Simulation summary

With DFT-r2SCAN, we obtain for TiCu2Pt (space group P4/mmm) (on the lattice of TiRu2Pt) a net spin moment of 0.31 μB/atom.

With DFT-r2SCAN, we obtain for Ti2PtSe6 (space group C2/m) (at 6 GPa) an electronic density of states near the Fermi level (within about 0.2 eV) of 0.135 states/eV per atom.

Calculations on epsilon1-Cu3Ge (space group Pmmn) (-1% uniaxial strain along [100]) with DFT-r2SCAN yield a maximum distance from Cu to its first-shell neighbors of 2.677 Å and a mean strain normal to the load axis of 0.331 %.

With DFT-PBEsol, we obtain for Cd3PbS3Se (space group P4/mmm, no. 123) (in the unit cell of Cd3HgS3Se) an electronic density of states near the Fermi level (within about 0.2 eV) of 0.142 states/eV per atom.